Simulation summary

## hafnium oxide (space group Pca2₁, #29), tungsten at the hafnium position (W_Hf)
DD-RSH-CAM results
remark: further charges may be stable
zero-phonon line for hole capture in charge state 0: 3.63 eV
E_rel (h⁺ capture at q = 0): 1.02 eV
average vibrational quantum for hole capture by a center of charge 0: 76 meV
lower-bound Huang-Rhys factor for capture of a hole by the defect with charge 0: 13.4
classical barrier ΔEb for non-radiative hole capture in the 0 charge state: 1.67 eV
photoluminescence peak energy for radiative recombination of a valence-band hole with the defect in charge state 0: 2.61 eV

## Bi2O2(SO4) (space group C2/c), Bi vacancy
r2SCAN with HSE06 band edges results
ZPL of the conduction-band-to-defect transition (initial charge state +1): 2.58 eV
reorganization energy for electron capture by the q = +1 defect: 1.68 eV
mean phonon energy ħω for electron capture at q = +1: 69 meV
classical electron capture barrier for charge state +1: 0.12 eV
peak emission energy Eem for electron capture at charge +1 (if radiative): 0.91 eV
luminescence band width at room temperature for capture of an electron by the defect with charge +1: 0.86 eV